We ran PBEsol on r²SCAN+rVV10 geometries on a free-standing (101) film of 6 cation layers cut from tetragonal (P42/nmc) ZrO2 (indexed on a 3.6 × 3.6 × 5.2 Å cell, bare, doped with 1 N for O and 1 F for O per 45 Å² cell, dopants in the middle layers) (remark: not checked against measurements) and found that its solution energy (taking up HF and NH3 and giving off H2O) is 1.725 eV per N and its magnitude of the change on doping in the vacuum-level step is 0.17 eV.